Q: What does DFT (r2SCAN) give for barium cyanamide (space group R3m)?
A: The magnetic moment per atom is 0.00 μB per atom.

Task: estimate the r²SCAN+rVV10 result for strontium mercury arsenide (Sr2HgAs2) (space group Pmmn).
Answer: density ρ 6.16 g cm⁻³, formation energy with respect to competing phases 14 meV atom⁻¹ and atomization energy per atom 3.21 eV atom⁻¹

Q: What does DFT (r2SCAN) give for geikielite (MgTiO3) (space group R-3)?
A: The CBM effective mass is 5.07 mₑ.

Task: estimate the DFT (r2SCAN) result for pyrochlore Hf2O7Pr2.
Answer: enthalpy of formation -3.81 eV atom⁻¹

Task: estimate the DFT (r2SCAN) result for Rh3S8 (space group R-3).
Answer: density ρ 5.11 g cm⁻³, formation energy with respect to competing phases -27 meV atom⁻¹, atomization energy per atom 4.12 eV atom⁻¹ and N(E_F) 0.41 per eV per atom

Q: What does an optimally tuned hybrid with spin-orbit coupling give for Cl2NbSe2 (space group C2/m)?
A: The calculated band gap is 1.53 eV.

Q: What does DFT (r2SCAN) give for intermetallic Zr3Fe8In (space group P-4m2)?
A: The enthalpy of formation is -0.17 eV atom⁻¹.

Task: estimate the DFT (r2SCAN) result for BaCdTi2O6 (space group R-3).
Answer: enthalpy of formation -2.91 eV atom⁻¹

Task: estimate the DFT (r2SCAN) result for NbTc (space group P4/nmm).
Answer: density ρ 9.85 g cm⁻³, formation energy with respect to competing phases 262 meV atom⁻¹, atomization energy per atom 6.51 eV atom⁻¹ and N(E_F) 0.73 per eV per atom

Task: estimate the DFT (r2SCAN) result for lithium scandium molybdenum silicide (LiSc2MoSi2) (space group P21/m).
Answer: density ρ 4.00 g cm⁻³, formation energy with respect to competing phases 50 meV atom⁻¹, atomization energy per atom 4.68 eV atom⁻¹ and N(E_F) 0.39 per eV per atom

Q: What does DFT (r2SCAN) give for Na2Nb2S3Te (space group R3m) (temperature: 300)?
A: The four-phonon scattering fraction for heat-carrying modes at room temperature from the Boltzmann transport equation with r2SCAN is 7 % and the phonon MFP at 50% of cumulative κ_L at room temperature from the Boltzmann transport equation with r2SCAN is 31.4 nm.

Q: What does r²SCAN+rVV10 give for bismuth uranate (space group P-3m1)?
A: The density ρ is 10.09 g cm⁻³, the formation energy with respect to competing phases is 7 meV atom⁻¹ and the atomization energy per atom is 5.40 eV atom⁻¹.

Task: estimate the DFT (r2SCAN) result for lithium zinc germanide (Li7Zn5Ge3) (space group Fmm2).
Answer: magnetic moment per atom 0.00 μB per atom

Q: What does DFT (r2SCAN) give for vanadium nickel antimonide (VNiSb) (space group P63/mmc)?
A: The density ρ is 8.42 g cm⁻³, the formation energy with respect to competing phases is 74 meV atom⁻¹, the atomization energy per atom is 4.14 eV atom⁻¹ and the N(E_F) is 0.91 per eV per atom.

Q: What does G₀W₀@r²SCAN give for potassium aluminum titanium oxide (KAlTiO4) (space group I-4)?
A: The smallest direct quasiparticle gap from G0W0 on top of r2SCAN is 7.31 eV and the E_g,dir − E_g (G0W0 on r2SCAN) is 0.00 eV.

Q: What does r²SCAN, from the Fermi surface give for intermetallic La5Sn3 (space group I4/mcm)?
A: The average unscreened plasma frequency is 1.86 eV.